According to GGA-PBE, Al3 C4 V2 [P6$_{3}$/mmc] has an a-axis length of 3.228 angstrom and a lattice parameter c of 20.66 angstrom.

At the DFT-LDA level, Cr3 S1 Ti3 [Cm] (+1.6% biaxial strain in the (010) plane) shows an a-axis length of 4.921 angstrom, a lattice constant b of 7.527 angstrom, a lattice parameter c of 5.074 angstrom, a mass density of 5.868 g/cm^3, a mean distance to the closest neighbouring atom of 2.291 angstrom and a shortest Ti–neighbor distance in the first coordination shell of 2.379 angstrom.

According to PBE+D3(BJ), Mo1 S8 W3 [Imm2] (-1% biaxial strain in the (010) plane) has an a-axis length of 3.122 angstrom, a lattice constant b of 24.33 angstrom, a lattice parameter c of 5.408 angstrom, a mass density of 7.307 g/cm^3, a mean distance to the closest neighbouring atom of 2.399 angstrom and a shortest Mo–neighbor distance in the first coordination shell of 2.395 angstrom.

According to rev-vdW-DF2, Mo1 Se1 Te1 [P$\bar{6}$m2] (+1.2% biaxial strain in the (0001) plane) has an a-axis length of 3.457 angstrom, a lattice parameter c of 13.46 angstrom, a mass density of 7.214 g/cm^3, a mean distance to the closest neighbouring atom of 2.647 angstrom, a shortest Se–neighbor distance in the first coordination shell of 2.575 angstrom and a longest center-to-vertex distance in the Se coordination polyhedron of 2.575 angstrom.

According to PBE+D3(BJ), Hf1 Se4 Sn1 [P$\bar{3}$m1] has an a-axis length of 3.774 angstrom, a lattice parameter c of 12.18 angstrom, a mass density of 6.779 g/cm^3 and a mean distance to the closest neighbouring atom of 2.696 angstrom.

At the GGA-PBEsol level, BaCaHf2O6 [Pmm2] (at 4 GPa) shows an a-axis length of 4.084 angstrom, a lattice constant b of 5.781 angstrom, a lattice parameter c of 5.848 angstrom, a mass density of 7.582 g/cm^3, a mean distance to the closest neighbouring atom of 2.141 angstrom and a shortest Ba–neighbor distance in the first coordination shell of 2.832 angstrom.

According to GGA-PBEsol, Ge1 Mg1 Na2 O4 [C2/m] (+3% biaxial strain in the (001) plane) has an a-axis length of 11.13 angstrom, a lattice constant b of 3.079 angstrom, a lattice parameter c of 5.129 angstrom, a mass density of 3.981 g/cm^3, a mean distance to the closest neighbouring atom of 2.045 angstrom and a shortest Ge–neighbor distance in the first coordination shell of 1.872 angstrom.

At the r2SCAN meta-GGA level, Ag3 Cu2 Ni1 Sn2 [Pmm2] shows an a-axis length of 4.502 angstrom, a lattice constant b of 5.708 angstrom, a lattice parameter c of 5.061 angstrom, a mass density of 9.536 g/cm^3, a mean distance to the closest neighbouring atom of 2.715 angstrom and a shortest Cu–neighbor distance in the first coordination shell of 2.657 angstrom.